With r2SCAN+rVV10, we obtain for C$_6$H$_6$N$_2$O$_3$ [P$\bar{1}$] an effective hole mass along a direction tilted 21° from the normal to the a–b plane of 9.8 m0, a hole effective mass at 14° from the normal to the ac plane of 25 m0 and a hole mass 17° off the a-axis of 41 m0.

Calculations on MgP2O6 [C2/c] with r2SCAN yield a hole effective mass along the c axis of 2.1 m0, a hole effective mass along b of 8.8 m0 and a hole effective mass along a* of 14 m0.

With r2SCAN, we obtain for Rb3Np2O5F2 [I4/mmm] a hole effective mass m$_h$* in the (001) plane of 5.7 m0.

Calculations on KSrAsO$_4$ [P2$_1$2$_1$2$_1$] with r2SCAN yield an effective hole mass parallel to a of 7.8 m0, a hole effective mass along the c axis of 11 m0 and a hole effective mass along b of 12 m0.